First-principles data

At the PBEsol level, HgCu₂SiSe₄ in I4̄2m, #121 shows a second-order elastic constant C44 of 34.47 GPa, a highest phonon frequency at q = 0 for the cell used in the calculation of 398.5 1/cm, an isotropic Poisson ratio (VRH) of 0.339, a longitudinal sound speed in the polycrystalline material of 4.034 km/s, a transverse wave speed cT in a polycrystalline solid of 1.991 km/s and a ΘD (elastic) of 237.3 K.

At the r²SCAN+D3(BJ) level, rhombohedral InSe (+2.4% isotropic strain within the (0001) plane) (remark: without LO-TO splitting) shows a highest optical phonon frequency at Γ of 219 1/cm. Measurements on unstrained InSe (γ (3R), R3m) find a highest zone-centre phonon of 225 cm⁻¹ (single crystal, A1 nonpolar mode, Raman scattering).

According to r2SCAN, Zn₃S₂Se in I4̄m2, #119 (biaxially strained by -1.5% in the (100) plane, cell otherwise fixed) has an E_strain of 5.444 meV per atom and a mean in-plane stress σ∥ (positive = tensile) of -2.725 GPa.

At the PBEsol level, Zn₂Pt₂Rh₂NbTa in C222, #21 (remark: without LO-TO splitting) shows a highest optical phonon frequency at Γ of 245 1/cm.